Calculated properties

hybrid DFT (HSE06) run on ordered Hf₀.₅Zr₀.₅O₂ (space group No. 2), Ti at an interstitial site, atomically ordered alloy (remark: a lower state may be missing; less sure for a partly filled d or f shell; the host's gap may be too narrow; this method missed its lab check) finished: transition level above valence band (+1/0) = 4.83 eV, transition level below conduction band (+1/0) = 0.62 eV
PBE0-D3(BJ) run on gaseous AsMe2(NHMe) finished: shortest As-C distance (centre to ligand) = 1.957 Å, longest As-C distance (centre to ligand) = 1.969 Å, As-N distance (centre to ligand) = 1.852 Å, intrinsic atomic orbital charge on the central As = 0.69 e, Bader charge on the central As = 1.11 e
hybrid DFT (HSE06) run on rutile TiO2 (space group P42/mnm), Ga on Ti's site, charge 0, spin 1/2, about C1 symmetry, nucleus: Ga with 6 O at 1.93 to 2.04 Å, part of the defect, 2.04 Å from the atom with the most spin (remark: the isotropic part lacks core polarization) finished: principal ⁶⁹Ga hyperfine value (smallest in size) = -53.2 MHz, principal ⁶⁹Ga hyperfine value (middle in size) = -53.4 MHz, principal ⁶⁹Ga hyperfine value (largest in size) = -55.6 MHz
ωB97M-V//ωB97X-D3(BJ) run on the product complex of the gas-phase protolysis ZrF4 + HCl → ZrClF3 + HF, singlet (remark: not checked against measurements) finished: enthalpy at 298 K relative to the separated reactants = -11.5 kJ/mol
transition-state theory on r²SCAN+rVV10 run on α-cristobalite SiO2(101) with 4.9 single silanols per nm², etch step (*O)3SiF + FNO(g) → (*O)2SiF2 + *ONO (FNO breaking the Si-O back bond), 1.63 nm² cell (remark: this method missed its lab check on barriers; a lower path may exist) finished: log10 of the rate of crossing the barrier in s⁻¹ (from the gas at 1 Torr, per free site, 25 °C) = -5.1, log10 of the rate of crossing the barrier in s⁻¹ (from the gas at 1 Torr, per free site, 250 °C) = -2.6, log10 of the rate of crossing the barrier in s⁻¹ (from the gas at 1 Torr, per free site, 600 °C) = -1.1, log10 of the rate constant of crossing the barrier in s⁻¹ (from the adsorbed state, 25 °C) = -2.0, log10 of the rate constant of crossing the barrier in s⁻¹ (from the adsorbed state, 250 °C) = 3.6, log10 of the rate constant of crossing the barrier in s⁻¹ (from the adsorbed state, 600 °C) = 6.6
r²SCAN+rVV10//rev-vdW-DF2 run on the reaction CHNC* → CH* + CN* on Ru(0001) (remark: the same calculation in rev-vdW-DF2 missed its lab check) finished: activation barrier from the adsorbed reactant = 0.51 eV
ωB97M-V/SMD//B3LYP-D4 run on transition state 1 of the Si(OSiH₃)F₂-OSiH₃ + H₂F₃⁻ reaction in water (Si–O scission, cluster model of SiO₂), 3 further explicit waters, etchant at 1 mol/L, associative path; at this point: Si-F forms and H transfer finished: Si-O Wiberg bond order (bond to the leaving group) = 0.76, intrinsic atomic orbital charge on the central Si = 2.03 e, intrinsic atomic orbital charge on the leaving O = -1.01 e, Si-F Wiberg bond order (forming bond) = 0.14
DFT (r2SCAN) run on molybdenum disilicide (MoSi₂) (space group No. 139), C11b-type structure, uniaxially strained normal to (110), without Poisson contraction (remark: past the first instability in r2SCAN) finished: stiffness of the softest long-wavelength acoustic wave (at 12% tensile strain) = 96.3 GPa, stiffness of the softest long-wavelength acoustic wave (at 18% tensile strain) = 3.1 GPa
r²SCAN with semicore states run on amorphous In-Ga oxide (In:Ga = 3:1), In atom (bonded to 5 O at 2.01 to 2.23 Å), defect-free, quenched sample 4 (remark: such values missed their lab check, which had only other elements; a learned potential made the glass) finished: quadrupole coupling C_Q of ¹¹⁵In = -303 MHz
rev-vdW-DF2//r²SCAN+rVV10 run on Al(111) surface carrying 3.6 adsorbed iodine atoms per nm², with no termination before adsorption, reaction HI(g) → I(surface) + 1/2 H2(g), 0.83 nm^2 surface supercell (remark: r2SCAN+rVV10 missed its lab check) finished: mean reaction energy (from zero up to this coverage) = -1.39 eV
vdW-DF2 run on HNEtMe adsorbed on bare NiAl(110), molecular adsorbate, areal density 1.08 nm⁻² finished: shortest bond from adsorbate N to surface Al = 2.20 Å
RPBE//r²SCAN+rVV10 run on bare (001) face of TiSi₂ in the C54 structure (Strukturbericht notation), reaction HfI4 → HfI3* + I*, simulation cell cross-section 1.57 nm² (remark: not checked against measurements; other bonds change too; the slab has a lower form) finished: reaction energy (from the separated reactants to the adsorbed products) = -2.39 eV
DFT (r2SCAN) run on amorphous InGaZnO_x (In/Ga/Zn molar ratio 2/1/3), O atom (neighbours Zn at 2.02 Å (which has 4 O), In at 2.21 Å (5 O), In at 2.21 Å (4 O), In at 2.23 Å (6 O); 3.27 Å from the defect) at an O vacancy (charge +1; the missing O was bonded to 2 In and 2 Zn; nearest metals Zn at 2.0 Å, In at 2.0 Å, In at 2.4 Å, Zn at 2.8 Å and In at 3.4 Å) (remark: not checked against measurements; a learned potential made the glass; it may ionize in a larger cell; this form is never the stable one in HSE06) finished: isotropic ¹⁷O hyperfine coupling = -101 MHz, principal ¹⁷O hyperfine value (smallest in size) = -91.0 MHz, principal ¹⁷O hyperfine value (middle in size) = -91.0 MHz, principal ¹⁷O hyperfine value (largest in size) = -121 MHz
LAK on r²SCAN geometries run on amorphous InGaO_x (In/Ga = 1/2), Ga atom (bonded to 6 O; 3.71 Å from the defect) at an O vacancy holding one H (charge -1; as H on metal; the missing O was bonded to 2 In and 1 Ga; nearest metals Ga at 1.5 Å, In at 2.0 Å, In at 2.4 Å, Ga at 3.0 Å and Ga at 3.4 Å) (remark: such values missed their lab check; a learned potential made the glass; metals trap two of the electrons, and in HSE06 such forms are almost never as stable as charge +1) finished: quadrupole coupling C_Q of ⁷¹Ga = -20.1 MHz
PBE0-D3(BJ)/SMD//B3LYP-D4 run on aq. reaction producing CH₃CH₂OH + Si(OH)(OCH₂CH₃)₃ from Si(OCH₂CH₃)₄ + H₂O, in pure water, 1 M undissociated molecules, continuum solvation only (remark: checked against only a few measurements) finished: Gibbs energy of reaction at 25 °C = -16.5 kJ/mol
ωB97M(2)//PBE0-D3(BJ) run on gas-phase reaction In(vinyl)Cl2 → InCl2 + vinyl (remark: not checked against measurements) finished: bond dissociation enthalpy at 298 K = 297.6 kJ/mol
PBEsol on r²SCAN+rVV10 geometries run on a shorted capacitor of polar (Pca21) Hf0.5Zr0.5O2 (001) between Ti-ended TiN(111) electrodes, 8 cation planes thick, ordered alloy, rock-salt TiN strained to fit the film, abrupt single-domain model, polarization counted from cubic fluorite, with Ti in place of all the outermost cations at its top interface, polarized away from the top interface (remark: not checked against measurements; the film became distorted at an interface) finished: out-of-plane electric field in the film (negative if it opposes the polarization) = -4.1 MV/cm
B2GP-PLYP-D3(BJ)//ωB97X-D3(BJ) run on gaseous Ga(allyl), name: (allyl)gallium (remark: not checked against measurements) finished: vertical ionization energy = 7.91 eV, adiabatic ionization energy = 7.26 eV
DFT (r2SCAN) run on (La, Ta) co-doped monoclinic Hf₀.₅Zr₀.₅O₂ (P21/c) with 6.25% La and 6.25% Ta on the cation sites, σ = 0, single SQS configuration, Hf₁₄Zr₁₄La₂Ta₂O₆₄ finished: mean static permittivity (at fixed strain) = 20.8, lowest principal static permittivity (at fixed strain) = 16.8, middle principal static permittivity (at fixed strain) = 21.6, highest principal static permittivity (at fixed strain) = 23.8
binary-encounter-Bethe (BEB) theory on Hartree-Fock orbitals with an ωB97M-V threshold run on gaseous BFCl2, name: dichlorofluoroborane (remark: not checked against measurements) finished: electron-impact ionization rate coefficient (Maxwellian electrons, kT = 2 eV) = 7.2e-17 m³/s, electron-impact ionization rate coefficient (Maxwellian electrons, kT = 3 eV) = 8.7e-16 m³/s, electron-impact ionization rate coefficient (Maxwellian electrons, kT = 5 eV) = 7.5e-15 m³/s, electron-impact ionization rate coefficient (Maxwellian electrons, kT = 10 eV) = 4.7e-14 m³/s
r²SCAN+rVV10 run on amorphous Si₃N₄ film surface with NH₂ and NH site densities of 4.3 and 4.3 nm⁻², respectively, tetrakis(tert-butoxo)hafnium adsorbed, simulation cell cross-section 2.33 nm² (remark: one patch of a glass that a learned potential made; the slab has a lower form) finished: change in the cell's dipole moment on adsorption (positive if its positive end points outward) = -0.66 e Å, zero-point correction to the adsorption energy = 0.14 eV, harmonic entropy of adsorption (250 °C, 1 bar) = -311 J/(mol K)
HSE06-D3(BJ)//r²SCAN+rVV10 run on hydroxylated m-ZrO₂(1̄11) with 4.5 bridging OH/nm², reaction HfCpCl3 → Hf(C5H5)Cl2* + Cl* (HfCpCl3 = trichloro(cyclopentadienyl)hafnium), simulation cell cross-section 1.33 nm² (remark: r2SCAN+rVV10 missed its lab check on barriers; includes a rearrangement of the surface) finished: activation barrier (from the adsorbed state) = 0.81 eV
LAK on r²SCAN geometries run on amorphous In-Ga-Zn oxide (In:Ga:Zn = 2:1:2), O atom (bonded to 1 In, 1 Ga and 1 Zn; to 2 In, 1 Ga and 1 Zn without the defect; 2.99 Å from the defect) at an O vacancy (charge +2; the missing O was bonded to 2 Ga and 1 Zn; nearest metals Zn at 2.1 Å, Ga at 2.3 Å, Ga at 2.8 Å, Zn at 3.1 Å and In at 3.1 Å) (remark: such values missed their lab check; a learned potential made the glass) finished: quadrupole coupling C_Q of ¹⁷O = -3.34 MHz
harmonic transition-state theory on r²SCAN+rVV10//rev-vdW-DF2 run on dissociation of adsorbed CH₂CHCH₂ into adsorbed CH₂CHCH and H on the Co/Si-terminated CoSi(100) surface (remark: the same calculation in rev-vdW-DF2 missed its lab check on barriers; the barrier may be too low, as DFT didn't follow the whole path; the slab's lower magnetic state isn't used) finished: log10 of the forward rate constant in s⁻¹ (200 °C) = 0.8, log10 of the forward rate constant in s⁻¹ (300 °C) = 3.2, log10 of the forward rate constant in s⁻¹ (400 °C) = 4.8, log10 of the backward rate constant in s⁻¹ (300 °C, per site at unit coverages) = 6.5